Calculated properties

crystal	space group	case	method	remark	result
Ruddlesden-Popper Sr4Ti3O10	-	(001) film at +2% biaxial strain, space group Aea2, the ideal Ruddlesden-Popper cell's axes a ≤ b, single domain at 0 K and fixed strain	r2SCAN+rVV10 with PBEsol's Born charges and ε∞	this method missed its lab check; the cell is polar, so this may be a frozen ferroelectric's response	isotropic average of the static dielectric tensor 72.1; static k value in the film thickness direction 29.3; static dielectric constant along a 93.5; static κ along the b axis 93.5; static permittivity εc 29.3
Cu-Sn compound Cu3Sn	P63/mmc, No. 194	r2SCAN structure	r2SCAN+SOC + Boltzmann transport with a constant mean free path	the same calculation in r2SCAN missed its lab check	weak-field ordinary Hall coefficient at 295 K with the magnetic field along the a axis 1.47 ×10⁻¹⁰ m³/C; initial slope dρ_H/dB of the ordinary Hall resistivity at 295 K for B ∥ c (negative if electron-like) 1.93 ×10⁻¹⁰ m³/C; ordinary ⟨RH⟩ (295 K, B → 0, orientation average) 1.62 ×10⁻¹⁰ m³/C
α-cristobalite SiO2(101) with 4.9 single silanols per nm²	-	reaction O-Sn(NMe2)3* + H2O → O-Sn(NMe2)2(OH)* + HNMe2 (co-reactant's ligand exchange; following O-H* + Sn(NMe2)4 → O-Sn(NMe2)3* + HNMe2; the grafted Sn is bonded to one O of the surface), 1.63 nm² cell	r2SCAN+rVV10	-	R(Sn-O) in the transition-state geometry, new bond 2.49 Å; R(H-O) in the transition-state geometry, new bond 1.53 Å; R(H-N) in the transition-state geometry, new bond 1.30 Å; TS bond length of the shorter of the two O–H bonds that are cleaved 1.02 Å; R(O-H) in the transition-state geometry, longer of the two bonds broken 1.18 Å; R(Sn-N) in the transition-state geometry, bond broken 2.12 Å
Si	Fd-3m, No. 227	periodically ordered alloy containing 1 B_Si per 32 Si lattice sites, neutral Si31B cell of symmetry I-43m, in tension along [111], other stresses relaxed	r²SCAN	-	true axial stress σt under 1% tensile strain 1.78 GPa; true axial stress σt under 2.5% tensile strain 4.44 GPa; true axial stress σt under 5% tensile strain 8.70 GPa; true axial stress σt under 7.5% tensile strain 12.7 GPa; true axial stress σt under 10% tensile strain 16.2 GPa; true axial stress σt under 12.5% tensile strain 19.0 GPa
GaN (P63mc) with O on 6.25% of the N sites (2.7×10²¹ cm⁻³)	-	periodic array of neutral dopants, at the undoped r2SCAN lattice, no spin-orbit coupling	HSE06 on r2SCAN geometries	this method missed its lab check	optical m* for n-type carriers 0.559 mₑ; bare plasma frequency ωp 2.60 eV
the gas-phase dissociative electron attachment e⁻ + AuMe(CO) → Au(CO)⁻ + CH3	-	-	ωB97M-V//ωB97X-D3(BJ)	not checked against measurements	0 K thermochemical limit for the reaction 1.96 eV
interstitial oxygen near the interface between amorphous HfO2 and the underlying amorphous SiO2	-	0.7 Å into the amorphous SiO2 from interface 2, bonded to 1 Hf + 1 Si at charge 0, bonded to 2 Hf + 1 Si at charge -2, Fermi level at the VBM of amorphous HfO2, against O2 molecules	HSE06	one site in one model; its depth differs with its charge; not checked against measurements	formation energy, charge state -1 2.68 eV; formation energy, charge state -2 4.32 eV
bare β-Si3N4(0001)	-	surface N atom (bonded to 2 Si, and to C of the adsorbate; 0.3 Å below the adsorbate-free surface's top heavy atom; one of 2 alike) beside reacted acetylacetone (enol) (split into C5H7O2 (on N and Si) and H (on N)), coverage 0.67 per nm²	r2SCAN on r2SCAN+rVV10 geometries	the surface is metastable, as it has a lower form; other products may be lower	Bader effective charge of nitrogen in the ground state -1.91 e; net Bader charge of the core-ionized nitrogen atom, core-hole charge included -1.52 e
originally bare (10-10) face of wurtzite-type ZnO after uptake of 8.9 HBr molecules per square nanometer	-	removal of one surface atom as ZnBr2(g), 1.34 nm² cell	rev-vdW-DF2//r2SCAN+rVV10	not checked against measurements; a rebuilt layer, which a real surface needn't reach; an upper bound	removal energy of the most easily removed site found, with surface species providing any ligands 1.98 eV
gas-phase ion-pair formation e⁻ + TaO(OMe)2 → TaO(OMe)⁺ + OCH3⁻ + e⁻	-	-	CCSD(T)//ωB97X-D3(BJ)	not checked against measurements	0 K thermochemical limit for the reaction 10.76 eV
the reaction SiCl2I2* → SiClI2* + Cl* on Si-terminated C49-TiSi2(021) (axes a < c < b)	-	-	harmonic transition-state theory on rev-vdW-DF2	this method missed its lab check on barriers; a lower path, on which other bonds change too, may exist	log10(k1/s⁻¹), forward step, T = 200 °C 6.9; log10(k1/s⁻¹), forward step, T = 300 °C 7.8; log10(k1/s⁻¹), forward step, T = 400 °C 8.5; log10 of the reactive uptake coefficient per gas-surface collision at T = 300 °C -4.0
gaseous AgBr	-	name: silver monobromide	ωB97M-V//ωB97X-D3(BJ)	-	Ag 5s character of the excess-electron orbital in the relaxed anion 74 %; Br 4p character of the excess-electron orbital in the relaxed anion 11 %; residual weight of the relaxed anion's extra-electron orbital after projecting out the occupied free-atom shells 12 %; √⟨r²⟩ of the excess-electron orbital at the anion's equilibrium structure 2.4 Å
amorphous 4:1:1 indium-gallium-zinc oxide	-	O atom (neighbours Ga at 1.86 Å (which has 4 O), Zn at 2.12 Å (4 O), In at 2.16 Å (5 O), Zn at 2.18 Å (4 O); 2.54 Å from the defect) at an O vacancy (charge +2; the missing O was bonded to 1 In, 1 Ga and 2 Zn; nearest metals In at 2.3 Å, Zn at 2.4 Å, Zn at 2.5 Å, Ga at 3.1 Å and Zn at 3.2 Å), 1 eV broadening, energy scale calibrated to ZnO's measured peak	r2SCAN with a full core hole	not checked against measurements; a learned potential made the glass; includes a lasting rearrangement of the glass	O K-edge XAS peak cross-section (1st of 2 peaks) 1.02 Mb; O K-edge XAS intensity at the top of peak 2 of 2 (as a cross section) 1.13 Mb
amorphous AlOF	-	reaction Al(CH3)* + 2 F* → Al vacancy + AlF2(CH3)(g) at a top Al atom (originally bonded to 4 F and 2 O), in a rebuilt form of the surface, 1.39 nm² cell	HSE06-D3(BJ)//r2SCAN+rVV10	not checked against measurements; one site of one small amorphous model	ΔE_des of the etch product 4.90 eV
substitutional F at the O site in a-InGaZnO with In:Ga:Zn = 3:1:2	-	at an O site originally bonded to Zn at 1.98 Å, Ga at 2.01 Å, In at 2.08 Å, In at 2.18 Å	r²SCAN	a learned potential made the glass; not checked against measurements; one site in one model; may include the glass's own relaxation; in a larger cell the conduction band may take its electrons	E_CBM - E(+/-) -0.76 eV
an O vacancy with added 2 H near the interface of amorphous Al2O3 on amorphous InGaZnO4	-	1.5 Å into the amorphous InGaZnO4 from interface 1	TASK	one site in one model; shallow levels aren't counted; the passivant doesn't stay bonded at the defect; includes a wider rearrangement of the stack	lowest-formation-energy charge state with the Fermi level at the valence band edge of amorphous InGaZnO4 4 e; defect charge state with the Fermi level at the conduction band edge of amorphous InGaZnO4 2 e
Li-Rh-Ga compound Li2RhGa	F-43m, No. 216	-	LAK	not checked against measurements	SF, summed over both spins 32.4 Å⁻²; average Fermi velocity 8.84 ×10⁵ m/s; Fermi-level DOS per atom 0.306 states/(eV atom)
free-standing ZrO2 slab (parent phase: polar orthorhombic Pca21, orientation: (111), cation layers: 5)	-	polar axis c, at +1.5% biaxial strain, with 1 × (OH⁻ added on the positive face and H⁺ added on the negative face) per 47 Å² cell	r2SCAN on r2SCAN+rVV10 geometries	not checked against measurements	surface energy γ (mean of both faces, relative to the equally strained crystal and free H2O at 0 K) 1.0 J m-2; energy relative to the bulk monoclinic (P21/c) phase without strain and free H2O at 0 K 368.3 meV per cation; parent-crystal energy at the film's strain, referenced to the bulk monoclinic P21/c phase at zero strain 60.7 meV per cation; formation energy per pair of surface charges from the clean film and H2O (negative when energetically favoured) -1.987 eV
NO adlayer on the Si-terminated NiSi2 (111) facet	-	1.15 nm² cell	rev-vdW-DF2	the surface itself rearranges; at best metastable in rev-vdW-DF2	work function at a coverage of 7.8 per nm² 5.52 eV; average net Bader charge on each adsorbate at 7.8 nm^-2 -2.17 e; work function at a coverage of 8.7 per nm² 5.85 eV; average net Bader charge on each adsorbate at 8.7 nm^-2 -2.10 e
Be/Sn co-substituted wurtzite AlN with cation-site fractions of 4.17% Be and 4.17% Sn	-	stress-free, one quasi-random Al44Be2Sn2N48 cell, single domain	r²SCAN	not checked against measurements	stiffness tensor element c11 395 GPa; stiffness tensor element c12 134 GPa; stiffness tensor element c13 104 GPa; stiffness tensor element c33 375 GPa; stiffness tensor element c44 119 GPa
bare Cu(111)	-	tetrakis(dimethylamido)hafnium adsorbed on a full inhibitor layer of diethyl sulfide (bound by Et2S → C4H9S* + ½ H2; 2.7 per nm²), 1.48 nm² cell	r2SCAN+rVV10	not checked against measurements	molecular adsorption energy (negative if bound) -0.76 eV
clean Mo(110)	-	reaction C4H9S* → C4H9* + S* at a full inhibitor layer of butanethiol (bound by BuSH → C4H9S* + ½ H2; 5.9 per nm²), 1.54 nm² cell	transition-state theory on r2SCAN+rVV10	this method missed its lab check on layers' densities and losses; a structure isn't fully relaxed; the products may lie far above their lowest places	base-10 logarithm of the reverse rate coefficient in s⁻¹ at 250 °C 5.1
bare AlN(10-10)	-	O atom (bonded to C) of intact adsorbed CO, coverage 1.08 per nm²	r2SCAN+rVV10	-	bond length d(O-C) 1.13 Å; vertical position with respect to the top non-H surface atom prior to adsorption 2.7 Å
amorphous HfO2 film surface with an areal OH density of 6.7/nm²	-	reaction O-H* + Ru(chd)(CO)3 → O-Ru(CO)3(chd·H)* (Ru(chd)(CO)3 = tricarbonyl(1,3-cyclohexadiene)ruthenium), 1.19 nm² cell	ωB97M-V//r2SCAN+rVV10	not checked against measurements; includes a surface proton's move; one patch of a glass that a learned potential made	ΔE_rxn (separated reactants → adsorbed products) 0.62 eV